SiH3N(C(CH3)(NCH3))(CH3)_ad → SiH2N(C(CH3)(NCH3))(CH3)_ad + H_ad on NiSi2(111) (Si termination) by harmonic transition-state theory on RPBE//rev-vdW-DF2 (remark: it probably has a faster way to split; the reactant is unbound in this method, so this means little) -> log10 of the rate constant of the forward reaction in s⁻¹ at 200 °C 11.5, log10 of the rate constant of the forward reaction in s⁻¹ at 300 °C 11.7, log10 of the rate constant of the forward reaction in s⁻¹ at 400 °C 11.9
niobium tetraiodide (space group Cmc21, no. 36) by optB88-vdW//rev-vdW-DF2 (remark: not checked against measurements) -> harmonic ΔG of formation from Nb(s) + I2(g) at 200 °C and 1 bar I2 -0.540 eV atom⁻¹, harmonic ΔG of formation from Nb(s) + I2(g) at 300 °C and 1 bar I2 -0.477 eV atom⁻¹, harmonic ΔG of formation from Nb(s) + I2(g) at 400 °C and 1 bar I2 -0.414 eV atom⁻¹
silicon, N-vacancy complex (VSi–NSi), in the most stable geometry along its diffusion pathway by DFT-r2SCAN (remark: this method missed its lab check) -> relaxation volume in charge state 0 -32.7 Å³
AlEt3 adsorbed on β-Si3N4(0001) with 6.0 F and 6.0 NH per nm², coverage 0.67 per nm², intact by HSE06-D3//r2SCAN+rVV10 (remark: not checked against measurements; counts from the monomer, though the vapour can be largely dimers; at best metastable, as a reacted form is lower in r2SCAN+rVV10) -> electronic adsorption energy ΔE_ads, exothermic negative -0.91 eV
amorphous InGaZnO_x (In/Ga/Zn molar ratio 10/1/1), O atom (bonded to 4 In; 2.68 Å from the defect) at an O vacancy holding two H (charge +2; as one H on metal and a hydroxyl; the missing O was bonded to 4 In; nearest metals In at 2.1 Å, In at 2.2 Å, In at 2.3 Å, In at 2.3 Å and In at 3.4 Å) by DFT-r2SCAN (remark: such values missed their lab check; a learned potential made the glass) -> oxygen-17 quadrupolar coupling C_Q -2.03 MHz, electric field gradient asymmetry parameter 0.70
unsupported (010) thin film of polar orthorhombic HfO2 (space group Pmn21) with a thickness of 4 metal-atom layers, orientation given in the axes of a 3.4 × 5.1 × 3.8 Å cell, both faces clean by HSE06 on r2SCAN+rVV10 geometries (remark: not checked against measurements) -> surface energy per unit area (mean of both faces) 0.86 J/m2, energy with respect to the bulk monoclinic (P21/c) phase 483.3 meV per cation, bulk energy of the parent phase with respect to monoclinic P21/c bulk 135.6 meV per cation, magnitude of the vacuum-level offset between the two faces 0.00 eV
aluminum (space group Fm-3m, no. 225), substitutional Ni on the Al site at the 1/2⟨110⟩ edge dislocation, slip vector 1/2⟨110⟩ on (111), line sense along ⟨112⟩, one defect per 9.8 Å of dislocation length by DFT-PBEsol (remark: the same calculation in r2SCAN missed its lab check) -> E_b to the dislocation, positive if attractive 0.35 eV
neutral Ca atom interacting with a neutral Nb atom in vacuum, lowest-energy state found, with respect to the isolated atoms by scalar-relativistic LDA (remark: not checked against measurements) -> interatomic potential at 1.2 Å 50.34 eV, interatomic potential at 1.3 Å 32.27 eV, interatomic potential at 1.4 Å 20.26 eV, interatomic potential at 1.5 Å 12.31 eV, interatomic potential at 1.6 Å 7.127 eV, interatomic potential at 1.8 Å 1.676 eV
zinc(II) oxide, Ni atom occupying a Zn lattice site (NiZn), orientation-averaged, defect charge +1, spin moment 3 μ_B, neglecting scattering by free electrons and holes by PBEsol (partly with r2SCAN force constants) + T-matrix and Boltzmann transport (remark: the same calculation in r2SCAN missed its lab check on dopants that give free carriers; the defect's scattering is probably a little low; leaves out scattering by the defect's spin or reorientation) -> lattice thermal conductivity at 300 K for a defect concentration of 1 × 10¹⁷ cm⁻³ 46.4 W/(m K), κ_ph (T = 300 K, n_def = 1 × 10¹⁸ cm⁻³) 46.3 W/(m K), κ_ph (T = 300 K, n_def = 1 × 10¹⁹ cm⁻³) 46.0 W/(m K), κ_latt(300 K) at a defect concentration of 1×10²⁰ cm⁻³ 43.1 W/(m K), lattice thermal conductivity (LTC) with 1 × 10^21 defects/cm^3 at T = 300 K 29.7 W/(m K)
the hcp Re(0001) / hcp Ru(0001) junction, listed from the bottom up, strained by up to 1%, close-packed rows parallel by DFT-r2SCAN (remark: an idealized interface) -> interfacial spacing for ruthenium on top of rhenium 2.13 Å, d_min(Re–Ru) across the lower Re/upper Ru interface 2.65 Å
boron nitride (space group F-43m, no. 216), Tl solute atom at an B lattice site, coherent TB on (111),, rotational twin, charge state 0 by DFT-r2SCAN (remark: not checked against measurements) -> segregation energy at the site closest to the fault plane (negative = bound) -0.271 eV, ΔE_seg (most favorable site near the fault, negative = segregation favored) -0.280 eV, change in fault energy per 1% of sites, estimated for a dilute random solid solution -6.9 mJ/m²
gaseous [BHMe2]2 by PBE0-D3(BJ) -> permanent dipole moment 0.00 D, energy of the highest occupied molecular orbital -8.48 eV, calculated HOMO/LUMO gap, ΔE_H-L 8.19 eV, zero point energy 465.9 kJ/mol, absolute entropy at 298 K (standard state) 373 J/(mol K), harmonic wavenumber of the strongest infrared band 1705 1/cm
HZO (space group Pc, no. 7), S diffusing interstitially, an ordered alloy, path: the lowest for long-range travel along one line, charge +2 by DFT-r2SCAN (remark: a rival form or path lies close; not checked against measurements) -> lowest principal component of the activation elastic dipole tensor, transition state minus the orientation average of the ground state (positive if the crystal expands) -2.2 eV, intermediate principal value of the saddle-point elastic dipole tensor relative to the orientation-averaged ground state (positive = expansive) 9.9 eV, maximum eigenvalue of the elastic dipole difference P_saddle − ⟨P_gs⟩, with ⟨ ⟩ the average over orientations (positive = expansive) 21.9 eV
Ge substituting for one Zr atom at a depth of 4.6 Å in Si-terminated ZrSi2(021), axes c < a < b by rev-vdW-DF2 (remark: metastable, as a structure with a displaced host atom lies lower) -> h_Ge above the clean-surface top atomic plane -4.32 Å, off-site displacement of Ge 0.48 Å, shortest Ge–Si distance 2.60 Å, Bader effective charge of Ge 0.03 e, maximum host-atom displacement 0.25 Å
rutile TiO2–SnO2 with (110) superlattice ordering, 3 and 1 cation planes in turn, stress-free, space group P1, the ideal rutile cell's axes a ≤ b by DFT-PBEsol (remark: not checked against measurements; the rutile cell can't hold a distortion that may lower it) -> cell length a 4.656 Å, unit-cell dimension b 4.664 Å, cell parameter along the c axis 3.012 Å, cell volume per formula unit 32.70 Å³, maximum deviation of the cell angles from 90° 0.9 degrees
amorphous InGaZnO4 of low density (5.53 g/cm³), O atom (of those within 4 Å) whose 1s level changes most at an O vacancy (charge 0) by r2SCAN with a full core hole (remark: such values missed their lab check; a learned potential made the glass; some sites may ionize in a larger cell; some sites include a lasting rearrangement of the glass) -> shift in the O K-edge absorption threshold from that of the same atom with no defect, average of 16 sites -0.26 eV, O K-edge XANES onset shift vs. the same atom without the defect (min of 16 sites) -1.11 eV, displacement of the oxygen K-edge absorption threshold energy from the same atom's defect-free value, maximum over 16 sites 0.66 eV, 1σ dispersion of the change in onset position of the oxygen K absorption edge over 16 sites 0.38 eV, avg. O K-edge XAS ΔE_onset (3 sites bonded to 2 Ga + 1 Zn, ref. same atom without defect) -0.22 eV, shift of the onset of the O K-edge absorption (relative to the same atom without the defect, mean over the 5 sites where it's bonded to 1 In, 1 Ga and 1 Zn) -0.19 eV
Al3N4Y (space group Cm, no. 8), Ti atom occupying an Y lattice site (TiY), alloy with an ordered atomic arrangement by DFT-HSE06 (remark: a further charge may be stable; this method missed its lab check) -> highest stable defect charge state 1 e, lowest stable charge state 0.00 e
splitting of a free CH2FCF2 molecule into neutral CH2FCF and F fragments, parent molecule: 1,1,2-trifluoroethyl radical by ωB97M-V//ωB97X-D3(BJ) (remark: not checked against measurements) -> energy required to break the bond at T = 0 K 4.53 eV
SnO2 (P42/mnm) with Se on 2.08% of the O sites (1.1×10²¹ cm⁻³), periodic array of neutral dopants, at the undoped r2SCAN lattice, site symmetry m, no spin-orbit coupling by DFT-r2SCAN (remark: not checked against measurements; another form is close in energy, and other methods may prefer it) -> doped-to-undoped conduction band velocity ratio at the filling level for one electron per dopant, corrected for supercell band folding 1, retained spectral weight (unfolded conduction band, at the level for 1 electron/dopant) 94 %, site-projected CB weight on Se (at the filling level for 1 electron/dopant) 2.1 %, projected weight of the undoped conduction band on the atom to be replaced, at the level one electron per dopant would reach 1.0 %
CF2 on a (2×1)-O overlayer at threefold hollows on W(110), θ_O = 1/2 ML, not dissociated, surface concentration 0.88E14 cm-2 by rev-vdW-DF2 (remark: not checked against measurements; at best metastable, as a reacted form is lower in r2SCAN+rVV10) -> electronic adsorption energy ΔE_ads, exothermic negative -2.26 eV
K atom dissolved interstitially in amorphous TiO2, midgap Fermi level by DFT-r2SCAN (remark: not checked against measurements; a learned potential made the glass) -> most stable charge state 1 e
CH2C(O)CHC on the (110) surface of molybdenum by RPBE//rev-vdW-DF2 (remark: the same calculation in rev-vdW-DF2 missed its lab check) -> energy of formation from CH4(g), H2O(g) and H2(g) 4.29 eV
shorted FeCAP made of (111)-oriented Pca21 Hf0.5Zr0.5O2 and Ru(0001) electrodes, single-domain ordered-alloy slab with 6 cation planes, hexagonal close-packed ruthenium strained to match it, abrupt contacts, P = 0 for cubic fluorite, hydrogen excess of 1/2 per outermost cation at the top contact, P directed away from it by PBEsol on r2SCAN+rVV10 geometries (remark: not checked against measurements) -> out-of-plane electric field E_z inside the film (negative if antiparallel to P) 0.9 MV/cm
gas-phase reaction Mo(MeCp)(CO)(NO) + Si(OH)2(OSiH3)2 → MoH(OSi(OH)(OSiH3)2)(MeCp)(CO)(NO), second reactant: a molecular model of a geminal silanol; surface modeled: silica by PBE0-D3(BJ)//ωB97X-D3(BJ) (remark: not checked against measurements) -> enthalpy of reaction at 298 K -122.2 kJ/mol